Within r2SCAN meta-GGA, the (100) surface of Ni5InP (space group P4/mmm) (ending in half a plane of Ni2In over Ni3P) is found to have a workfunction of 4.4 eV.

The (112) surface of LaIrGe (space group I41md) (ending in Ir over La) was studied in r2SCAN meta-GGA, where its workfunction equals 3.5 eV.

The (110) surface plane of Ba3Sn5 (space group Cmcm, no. 63) (Sn termination above Sn and 2 Ba) was studied in r2SCAN meta-GGA, where its workfunction equals 2.9 eV.

Within r2SCAN meta-GGA, the (101) surface of YRhIr (space group Imma) (ending in Ir over Y) is found to have a workfunction of 3.5 eV.

Within r2SCAN meta-GGA, the (11-21) surface of CaCdSn (space group P-62m) (ending in half a plane of CdSn over 2 Sn) is found to have a workfunction of 4.3 eV.

Within r2SCAN meta-GGA, the (101) surface plane of CuIn2AsS2 (space group I-4m2, no. 119) (S termination above In) is found to have a workfunction of 4.8 eV.

Within r2SCAN meta-GGA, the (11-21) surface plane of YMgGa (space group P-62m, no. 189) (MgGa termination above Y) is found to have a workfunction of 3.7 eV.

The (001) surface plane of Zr2NbPd (space group P4/mmm, no. 123) (half a layer of Pd termination above Zr) was studied in r2SCAN meta-GGA, where its workfunction equals 4.1 eV.

Within r2SCAN meta-GGA, the (001) surface plane of mooihoekite Cu9Fe9S16 (Cu3Fe (out of Cu5Fe3) termination above 8 S) is found to have a workfunction of 5.0 eV.

The (010) surface plane of YbCuGa3 (space group C2/m, no. 12) (YbCuGa3 termination above YbCuGa3) was studied in r2SCAN meta-GGA, where its workfunction equals 4.1 eV.

Within r2SCAN meta-GGA, the (0001) surface plane of La7Pd3 (space group P63mc, no. 186) (La termination above 3 Pd) is found to have a workfunction of 2.6 eV.

Within r2SCAN+rVV10, the (110) surface plane of dysprosium monoantimonide (space group Fm-3m, no. 225) (DySb termination above DySb) is found to have a workfunction of 4.1 eV.

Within r2SCAN meta-GGA, the (110) surface of Fe5Al8 (space group I-43m) (ending in Al over Fe3Al2) is found to have a workfunction of 4.4 eV.

Within r2SCAN meta-GGA, the (001) surface plane of Co4Ga3Ge (space group P4/mmm, no. 123) (half a layer of Ge termination above Co) is found to have a workfunction of 4.6 eV.

Within r2SCAN meta-GGA, the (10-10) surface plane of Hf6PtAl2 (space group P-62m, no. 189) (half a layer of Hf termination above Hf2Pt) is found to have a workfunction of 3.9 eV.

Within r2SCAN meta-GGA, the (111) surface plane of GdPt4In (space group F-43m, no. 216) (3 Pt termination above Gd) is found to have a workfunction of 5.2 eV.